Computed values

Au-Pb compound Au$_3$Pb (Pmmn, No. 59)
functional: DFT (PBE)
remark: doubtful: it relaxed to a cell whose proportions differ from the given one's by over 8%
volume: 22 Å³/atom

Ti$_2$HgN$_2$ (titanium mercury nitride) (P4mm, No. 99), at 15 GPa
functional: AM05
volume: 14 Å³/atom